Compound  Space group  Functional  B0 [GPa]
MoIr intermetallic  Pmma  r2SCAN  333
Na7Ga9S16 (sodium gallium sulfide)  P1  r2SCAN+rVV10  37
Ba8Hf6O19 (barium hafnium oxide)  P4/mmm  r2SCAN  127
KCo4Ga5 intermetallic  P4/nmm  r2SCAN+rVV10  38
CaCu3O4  Pm-3n  r2SCAN+U+rVV10  172
Ti3PtC2  P63/mmc  PBEsol  226
CsY18N18 (cesium yttrium nitride)  P4/mmm  r2SCAN+rVV10  68
La11Cr4ThN20  P422  r2SCAN  143
NaSc3In2Se6 (sodium scandium indium selenide)  Cmcm  r2SCAN  45
C1 Se4 Y5  I4/m  r2SCAN  82
TaBe2C2 (tantalum beryllium carbide)  P-3m1  r2SCAN  263
In2Cr3O12 (indium chromium oxide)  P21/c  r2SCAN  23
Ti5TaC3  C2/m  r2SCAN  207
CuAlSn2P4 (copper aluminum tin phosphide)  I-4  r2SCAN+rVV10  83
As1 K1 Re1 Te7 W5  P1  r2SCAN  43
Ge2 O7 Pr2  Fd-3m  r2SCAN  197